First-principles data

[r2SCAN meta-GGA] am-Ga2O3, O atom (bonded to 3 Ga; 2.65 Å from the defect) at an O vacancy holding two H (charge 0; as two H on metals; the missing O was bonded to 3 Ga; nearest metals Ga at 1.9 Å, Ga at 2.2 Å, Ga at 2.6 Å, Ga at 2.7 Å and Ga at 2.9 Å) (remark: not checked against measurements; a learned potential made the glass; with the core hole its sign may differ): initial-state O 1s core-level binding energy shift relative to the O average in the defect-free film = -0.46 eV, change in the atom's initial-state O 1s binding energy on introducing the defect = -0.19 eV
[DD-r2SCAN] sapphire (aluminum oxide), point defect C_Al, net magnetization 0 μB (q = -1), 1 μB (q = -2), metastable geometry for q = -1 (remark: it has rearranged away from the named sites; one charge is never the lowest (negative U); such values missed their lab check): vertical luminescence energy for conduction-band electron capture, initial defect charge -1 = 1.28 eV, vertical electron photoionization energy of the defect in charge state -2 = 6.40 eV, Eem for hole capture at q = -2 (vertical, if radiative) = 3.75 eV, vertical optical ionization energy, hole to the valence band, initial charge state -1 = 8.87 eV